DFT results

With revTPSS, we obtain for ordered Sn0.5Ge0.5O2 [Pnc2, No. 30] a calculated energy band gap of 1.57 eV.
Calculations on rutile-type nickel fluoride (+1% biaxial strain in the (001) plane) with DFT (LDA) (remark: doubtful; without LO-TO splitting) yield a highest-frequency Γ mode without LO–TO splitting of 446 1/cm.
Calculations on PbZrBa2O6 [P4/mmm, No. 123] (+2% uniaxial strain along [001], other dimensions held) with DFT-r2SCAN yield a strain energy per atom of 4.861 meV atom⁻¹ and a uniaxial stress σ (positive in tension) of 4.916 GPa.
Calculations on NbTiO4 [Pmn2_1, No. 31] (+2.4% biaxial strain in the (100) plane) with DFT-PBE (remark: doubtful) yield a N(E) within ~0.4 eV of EF of 0.372 states/eV per atom.
Calculations on Al3NAs2 [I-4m2, No. 119] with DFT-r2SCAN (remark: without LO-TO splitting) yield a highest-frequency Γ mode without LO–TO splitting of 514 1/cm.
Calculations on ordered Hf0.5Ti0.5N [P-6m2, No. 187] with DFT-PBEsol yield a N(E) within ~0.2 eV of EF of 0.267 states/eV per atom.
With PET-OMat-S (machine-learned potential), we obtain for hexagonal close-packed lanthanum (+1.6% biaxial strain in the (0001) plane, other dimensions held) a lowest optical phonon frequency at Γ (imaginary shown as negative) of 13.40 1/cm.
With DFT-PBE, we obtain for NbVTl6O8 [Amm2, No. 38] (-1.6% biaxial strain in the (001) plane) a calculated energy band gap of 1.93 eV.